DFT results

perovskite KMgF3, applied [001]–[110] shear of +3.38% by DFT (r2SCAN) => mean nearest-neighbour distance 2.143 Å, minimum first-shell distance around Mg 1.985 Å, longest Mg–neighbour distance in the first coordination sphere 1.986 Å
wurtzite CdTe (P63mc), (11-20) biaxial strain, ε∥ = +3%, ε⊥ = 0 by hybrid DFT (HSE06) => mean nearest-neighbour distance 2.889 Å, minimum first-shell distance around Cd 2.889 Å, longest Cd–neighbour distance in the first coordination sphere 2.916 Å
Ag3AuSe2 (R-3c), using the Na3AuSe2 cell parameters by DFT (r2SCAN) => mean nearest-neighbour distance 2.539 Å, avg. NN distance at the Ag site (6 neighbors) 2.965 Å
LaScNi2Sn2 (P-3m1), +2.25% shear strain between [11-20] and [0001] by DFT (r2SCAN) => mean nearest-neighbour distance 2.743 Å, minimum first-shell distance around Sn 2.584 Å, longest Sn–neighbour distance in the first coordination sphere 3.372 Å
LiIrBi2O6 (R3), (11-20) biaxial strain, ε∥ = -3.6%, ε⊥ = 0 by DFT (r2SCAN) => mean nearest-neighbour distance 2.029 Å, minimum first-shell distance around O 1.952 Å, longest O–neighbour distance in the first coordination sphere 2.000 Å
Au2GeTe3 (Cmc21), using the Au2SiTe3 cell parameters by r²SCAN+D3(BJ) => mean nearest-neighbour distance 2.590 Å, avg. NN distance at the Ge site (4 neighbors) 2.599 Å
HfFe4Pd (F-43m), applied [110]–[001] shear of +6.75% by DFT (r2SCAN) => mean nearest-neighbour distance 2.525 Å, minimum first-shell distance around Hf 2.788 Å, longest Hf–neighbour distance in the first coordination sphere 3.084 Å
ordered In0.75Ga0.25As (P-4m2), (110) biaxial strain, ε∥ = +1.5%, ε⊥ = 0 by DFT (r2SCAN) => mean nearest-neighbour distance 2.608 Å, minimum first-shell distance around As 2.531 Å, longest As–neighbour distance in the first coordination sphere 2.661 Å
Ca2SrCl6 (P-62m), using the Ca2SrBr6 cell parameters by hybrid DFT (HSE06) => mean nearest-neighbour distance 2.973 Å, average distance from the Cl site to its first coordination shell 3.478 Å
3C-AlN, applied [001]–[110] shear of +2.4% by hybrid DFT (HSE06) => mean nearest-neighbour distance 1.881 Å, minimum first-shell distance around N 1.881 Å, longest N–neighbour distance in the first coordination sphere 1.900 Å
ordered HgS0.125Se0.875 (P3m1), using the Cd8SSe7 cell parameters by DFT (r2SCAN) => mean nearest-neighbour distance 2.634 Å, avg. NN distance at the Hg site (4 neighbors) 2.643 Å
VRuAgZn (F-43m), using the VRuRhZn cell parameters by DFT (r2SCAN) => mean nearest-neighbour distance 2.581 Å, avg. NN distance at the Ag site (8 neighbors) 2.581 Å